{"compound": "SiO2 on the polar faces of 4H-SiC", "system": "O atom (bonded to 1 C at 1.21 Å; bonded to the added C; 3.4 Å into the amorphous SiO2 from the interface at the C face (000-1) of 4H-SiC) at interstitial C (charge 0; 2.2 Å into the amorphous SiO2 from the interface at the C face (000-1) of 4H-SiC) in a stack", "method": "HSE06 ΔSCF", "remark": "atoms' shifts narrowly missed their lab check; one small model of the interface; atoms move off their sites", "core-level O 1s binding-energy shift (relative to the mean line inside the amorphous SiO2 without the defect) [eV]": -0.84}
{"compound": "amorphous Ga-Zn mixed oxide with a molar Ga-to-Zn ratio of 1:1", "system": "O atom (neighbours Ga at 1.93 Å (which has 4 O), Ga at 1.97 Å (5 O), Zn at 2.04 Å (5 O), Zn at 2.04 Å (4 O); 2.94 Å from the defect) at an O vacancy holding one H (charge +1; as H on metal; the missing O was bonded to 2 Ga and 2 Zn; nearest metals Zn at 1.8 Å, Zn at 2.0 Å, Ga at 2.5 Å, Zn at 3.0 Å and Ga at 3.0 Å)", "method": "LAK ΔSCF on r2SCAN geometries", "remark": "not checked against measurements; a learned potential made the glass; without the cell's charged background, about 0.2 eV higher per unit of positive charge", "core-level O 1s binding-energy shift (relative to its element's mean in the defect-free film) [eV]": 0.32}
{"compound": "slab of GaN with SiO2-covered polar faces", "system": "O atom (bonded to 1 H at 0.98 Å, 1 Si at 1.68 Å and 1 Ga at 1.92 Å; bonded to the added H; 2.9 Å into the amorphous SiO2 from the interface at the N face (000-1) of GaN) at interstitial H (charge +1; 3.6 Å into the amorphous SiO2 from the interface at the N face (000-1) of GaN) in a stack", "method": "r2SCAN ΔSCF on HSE06 geometries", "remark": "atoms' shifts narrowly missed their lab check; one small model of the interface", "core-level O 1s binding-energy shift (relative to the mean line inside the amorphous SiO2 without the defect) [eV]": 1.90}
{"compound": "amorphous indium gallium zinc oxide with an atomic ratio of In:Ga:Zn = 2:1:2", "system": "O atom (neighbours Ga at 1.89 Å (which has 5 O), Zn at 1.94 Å (4 O), Zn at 1.94 Å (4 O); 3.45 Å from the defect) at interstitial H (charge -1; as H on metal; nearest metals Zn at 1.6 Å, In at 2.1 Å, Zn at 2.5 Å, Ga at 2.5 Å and Zn at 3.2 Å)", "method": "r2SCAN ΔSCF", "remark": "not checked against measurements; a learned potential made the glass; usually not the lowest form at this charge; includes a lasting rearrangement of the glass; without the cell's charged background, about 0.2 eV higher per unit of positive charge", "core-level O 1s binding-energy shift (relative to its element's mean in the defect-free film) [eV]": -0.18}
{"compound": "amorphous indium gallium zinc oxide with an atomic ratio of In:Ga:Zn = 2:1:1", "system": "O atom (of a hydroxyl; neighbours Zn at 2.11 Å (which has 4 O), In at 2.22 Å (4 O), In at 2.26 Å (7 O); H at 0.967 Å; 0.97 Å from the defect) at interstitial H (charge -1; as a hydroxyl; nearest metals Ga at 2.4 Å, In at 2.5 Å, In at 2.6 Å, Zn at 2.7 Å and In at 3.0 Å)", "method": "LAK ΔSCF on r2SCAN geometries", "remark": "a learned potential made the glass; it may ionize in a larger cell; metals trap two of the electrons, and in HSE06 such forms are almost never as stable as charge +1; without the cell's charged background, about 0.2 eV higher per unit of positive charge", "core-level O 1s binding-energy shift (relative to its element's mean in the defect-free film) [eV]": 0.73}
{"compound": "amorphous In-Ga oxide (In:Ga = 3:1)", "system": "O atom (of a hydroxyl; neighbours In at 2.18 Å (which has 6 O), In at 2.23 Å (6 O), In at 2.30 Å (5 O); H at 0.994 Å; 0.99 Å from the defect) at interstitial H (charge -1; as a hydroxyl; nearest metals In at 2.7 Å, In at 2.7 Å, In at 2.7 Å, In at 2.8 Å and In at 2.9 Å)", "method": "r2SCAN ΔSCF", "remark": "a learned potential made the glass; it may ionize in a larger cell; metals trap two of the electrons, and in HSE06 such forms are almost never as stable as charge +1; without the cell's charged background, about 0.2 eV higher per unit of positive charge", "core-level O 1s binding-energy shift (relative to its element's mean in the defect-free film) [eV]": 0.86}
{"compound": "InGaZnO4 (IGZO)", "space_group": "P2/m", "system": "Al–F defect pair (AlGa–FO), Ga and Zn ordered in rows, charge +1, on the O site with 1 Ga at 1.94 Å and 3 In at 2.21 to 2.23 Å, atom: O with 1 Al at 1.79 Å, 1 Ga at 1.91 Å and 1 Zn at 2.01 Å, 1.8 Å from the defect", "method": "r2SCAN ΔSCF", "remark": "such values missed their lab check", "core-level O 1s binding-energy shift (relative to the same site in the perfect crystal) [eV]": 0.35, "core-level O 1s binding-energy shift (relative to the mean over O's sites in the perfect crystal) [eV]": 0.62, "initial-state part of the O 1s shift (relative to the same site in the perfect crystal) [eV]": 0.10, "final-state (screening) part of the O 1s shift (relative to the same site in the perfect crystal) [eV]": 0.25}
{"compound": "fully oxygen-covered TiN(111), with the O adatoms extending the N sublattice and a third of them carrying H", "system": "O atom (in C4H8O; bonded to C, and to 3 Ti of the surface) of reacted butanal (turned into C4H9O2 (with OH from the slab, on Ti)), θ = 1.08 nm⁻²", "method": "PBEsol ΔSCF on r2SCAN+rVV10 geometries", "remark": "not checked against measurements; an idealized termination; other products may be lower", "core-level O 1s binding-energy shift (relative to O bonded to C in gaseous butanal, after adding the adsorbate-free surface's work function) [eV]": -2.99}
{"compound": "clean Si(100)-p(2×2) surface with asymmetric dimers", "system": "O atom (bonded to H and O, and to Si of the surface) of intact adsorbed H2O2, θ = 0.85 nm⁻²", "method": "HSE06 ΔSCF on r2SCAN+rVV10 geometries", "remark": "not checked against measurements; at best metastable, as a reacted form is lower; less sure, as electrons probably drifted into a level that the hole pulls down", "core-level O 1s binding-energy shift (relative to O bonded to H and O in gaseous H2O2) [eV]": -0.98}
{"compound": "OH-terminated α-cristobalite SiO2(101) bearing 4.9 single Si–OH groups per square nanometer", "system": "O atom (in Cl2H2MoNO; bonded to Mo) of the adsorbed product of the step O-MoOCl3* + NH3 → O-MoOCl2(NH2)* + HCl (earlier: MoOCl4 binds at O-H and loses Cl as HCl), θ = 0.61 nm⁻²", "method": "PBEsol ΔSCF on r2SCAN+rVV10 geometries", "remark": "not checked against measurements; the product may have lower forms", "core-level O 1s binding-energy shift (relative to O bonded to Mo in gaseous MoOCl4) [eV]": -1.06}
{"compound": "amorphous indium gallium zinc oxide with an atomic ratio of In:Ga:Zn = 4:2:3", "system": "O atom (neighbours Zn at 2.02 Å (which has 4 O), Zn at 2.05 Å (4 O), Zn at 2.11 Å (4 O), In at 2.13 Å (5 O); 2.62 Å from the defect) at an O vacancy (charge 0; the missing O was bonded to 2 In, 1 Ga and 1 Zn; nearest metals In at 1.7 Å, Zn at 1.9 Å, In at 2.5 Å, Ga at 2.6 Å and Zn at 3.5 Å)", "method": "r2SCAN ΔSCF", "remark": "not checked against measurements; a learned potential made the glass; it may ionize in a larger cell", "core-level O 1s binding-energy shift (relative to its element's mean in the defect-free film) [eV]": -0.45}
{"compound": "bare GaAs(110)", "system": "O atom (bonded to H and C) of intact adsorbed acetic acid, coverage 0.74 per nm²", "method": "HSE06 ΔSCF on r2SCAN+rVV10 geometries", "remark": "not checked against measurements; less sure, as electrons probably drifted into a level that the hole pulls down", "core-level O 1s binding-energy shift (relative to O bonded to H and C in gaseous AcOH) [eV]": -1.14}
{"compound": "monoclinic ZrO2", "space_group": "P21/c", "system": "Ti on Zr's site, charge 0, atom: O with 1 Ti at 1.88 Å and 2 Zr at 2.14 to 2.21 Å, 1.9 Å from the defect", "method": "PBEsol ΔSCF on r2SCAN geometries", "remark": "such values missed their lab check", "core-level O 1s binding-energy shift (relative to the same site in the perfect crystal) [eV]": 0.12, "core-level O 1s binding-energy shift (relative to the mean over O's sites in the perfect crystal) [eV]": -0.10}
{"compound": "amorphous In-Ga-Zn oxide (In:Ga:Zn = 1:1:4)", "system": "random atom, defect-free", "method": "r2SCAN ΔSCF", "remark": "not checked against measurements; a learned potential made the glass", "core-level O 1s binding-energy shift (relative to its element's mean in the defect-free film, mean over the 6 sites where it's bonded to 1 Ga and 2 Zn) [eV]": -0.09, "core-level O 1s binding-energy shift (relative to its element's mean in the defect-free film, mean over the 4 sites where it's bonded to 1 Ga and 3 Zn) [eV]": 0.14, "core-level O 1s binding-energy shift (relative to its element's mean in the defect-free film, mean over the 4 sites where it's bonded to 1 In, 1 Ga and 1 Zn) [eV]": -0.12, "core-level O 1s binding-energy shift (relative to its element's mean in the defect-free film, mean over the 4 sites where it's bonded to 1 In and 3 Zn) [eV]": -0.02, "core-level O 1s binding-energy shift (relative to its element's mean in the defect-free film, mean over the 4 sites where it's bonded to 4 Zn) [eV]": -0.22, "core-level Zn 2p binding-energy shift (relative to its element's mean in the defect-free film, mean over 8 sites) [eV]": 0.03}
{"compound": "all-amorphous Al2O3-on-InGaZnO4 stack", "system": "O atom (bonded to 1 H at 0.99 Å, 1 Ga at 1.88 Å and 1 In at 2.23 Å; bonded to the added H; 3.8 Å into the amorphous InGaZnO4 from the interface) at interstitial H (charge +1; 4.7 Å into the amorphous InGaZnO4 from the interface) in a stack", "method": "PBEsol ΔSCF on HSE06 geometries", "remark": "atoms' shifts narrowly missed their lab check; one small model of the interface; includes a wider rearrangement of the stack; not converged with the cell's size", "core-level O 1s binding-energy shift (relative to the same atom without the defect) [eV]": 1.50, "initial-state part of the O 1s shift (relative to the same atom without the defect) [eV]": 0.83}
{"compound": "HfZrO4 (HZO)", "space_group": "Pc", "system": "N interstitial (N_i), polar orthorhombic phase, Hf and Zr in alternate (001) planes, charge -1, on the O site with 2 Zr at 2.04 to 2.16 Å and 1 Hf at 2.13 Å, atom: O with 1 N at 1.48 Å, 3 Zr at 2.22 to 2.77 Å and 2 Hf at 2.36 to 2.87 Å, part of the defect", "method": "r2SCAN ΔSCF", "remark": "such values missed their lab check", "core-level O 1s binding-energy shift (relative to the mean over O's sites in the perfect crystal) [eV]": 0.98, "initial-state part of the O 1s shift (relative to the mean over O's sites in the perfect crystal) [eV]": 1.09, "final-state (screening) part of the O 1s shift (relative to the mean over O's sites in the perfect crystal) [eV]": -0.11}